Compound & Symmetry & System & Method & Remark & Result \\
\hline
La2Ni3Si2 & C2/m & (001) slab, thickness t = 11.9 Å & DFT (LDA) & - & work function 3.87 eV \\
ordered Na0.5Li1.5MnBr2Cl2 & Pm & - & PBEsol+DMFT & - & largest lasting moment of a d shell in the paramagnet 4.872 μB; largest instantaneous moment of a d shell 4.885 μB \\
Pt4AgZn5 & P4/mmm & neutral Zn vacancy (VZn) (site 2 of 3), 40-atom supercell & r2SCAN+SOC & - & density of states within about 0.4 eV of the Fermi level 0.234 states/eV per atom \\
Ni2AuCu8 & - & (001) surface slab, thickness: approx. 11 Å, indexing: ordered cell & hybrid DFT (HSE06) & - & calculated band gap 0.00 eV \\
LaScPt2Ge2 & P-3m1 & (10-10) slab, thickness t = 15.1 Å & vdW-DF-C09 & - & density of states within about 0.2 eV of the Fermi level 0.534 states/eV per atom \\
Rb2Tl3AgO2S & Pmm2 & - & LAK & doubtful: the gap is so narrow that the bands may be inverted & mean electron effective mass 0.55 electron masses \\
Ba6PdAu2Ag & R3 & - & DFT (PBEsol) & - & density of states within about 0.4 eV of the Fermi level 0.670 states/eV per atom \\
Cu2SnTe3 & Imm2 & (010) slab, thickness t = 6.4 Å & MS-B86bl & - & work function 4.56 eV \\
SnGeSe4 & P-42c & neutral Se vacancy, 24-atom cell, from the pure elements & DFT (LDA) & doubtful: it includes the strain energy of another functional's geometry & formation energy 1.43 eV \\
ordered Ge0.125Si0.875 & I-42m & Al at the Si position (AlSi) (site 2 of 3), 1 in every 28 substituted & PET-OMat-S (machine-learned potential) & - & substitution energy 0.65 eV \\
Sr2Pt4AlSi3 & P-4m2 & neutral Pt vacancy (VPt) (site 3 of 3), 30-atom supercell & hybrid DFT (HSE06) & - & density of states within about 0.4 eV of the Fermi level 0.356 states/eV per atom \\
AuGa2Se4 & P-42m & Si at the Ga position (SiGa), 1 in every 8 substituted & DFT (PBEsol) & - & density of states within about 0.4 eV of the Fermi level 0.407 states/eV per atom \\
BaSi2 & P6/mmm & Li at the Si position (LiSi), 1 in every 24 substituted & HSE12s & - & density of states within about 0.4 eV of the Fermi level 0.379 states/eV per atom \\
Au3InGaSb & P21/m & - & DFT (LDA) & - & calculated band gap 0.00 eV \\
Sr4Sn2PO7 & Cm & middle pair & DFT (LDA) & doubtful: it includes the strain energy of another functional's geometry & interaction energy of the pair (negative for attraction) -3.801 eV \\
Ga5NP3As & R3m & (11-20) slab, thickness t = 5.6 Å & DFT (LDA) & - & electron affinity 4.93 eV \\